With PBE, we obtain for FeTlCl₄ (#31) a formation enthalpy of -0.96 eV/atom.

Calculations on CaSiN₂ (#122) with r²SCANh yield a formation enthalpy of -1.44 eV/atom.

Calculations on K2MnI6 (P21/c) with r²SCAN+rVV10 yield a formation enthalpy of -0.99 eV/atom.

Calculations on CuBaO (#139) with PBE yield a formation enthalpy of -1.17 eV/atom.

Calculations on V₂Sr₂BaO₈ (#166) with PBE yield a formation enthalpy of -2.88 eV/atom.

Calculations on CrK₃O₄ (#5) with r²SCAN+U yield a formation enthalpy of -1.95 eV/atom.

With r2SCAN, we obtain for ordered SrHf₀.₅Ti₀.₅O₃ (#87) a formation enthalpy of -3.54 eV/atom.

With r2SCAN, we obtain for MnBa₃Ge (#129) a formation enthalpy of -0.30 eV/atom.

Calculations on CaLi₂As₂ (#139) with r²SCANh yield a formation enthalpy of -0.96 eV/atom.

With r2SCAN, we obtain for Ta2WOs (Fm-3m) a formation enthalpy of -0.35 eV/atom.

With r2SCAN, we obtain for AuLuS₂ (#14) a formation enthalpy of -1.43 eV/atom.

Calculations on ordered Cs₀.₅Li₀.₅FeO₂ (#28) with r2SCAN yield a formation enthalpy of -1.80 eV/atom.

With r²SCAN+rVV10, we obtain for Li7AsTe2 (P63/mmc) a formation enthalpy of -1.01 eV/atom.

With r²SCAN+rVV10, we obtain for SnRbBr₃ (#161) a formation enthalpy of -1.30 eV/atom.

With r2SCAN, we obtain for SnRe₂W₂Ta₅ (#166) a formation enthalpy of -0.20 eV/atom.

With PBEsol, we obtain for LaNaO₂ (#59) a formation enthalpy of -2.68 eV/atom.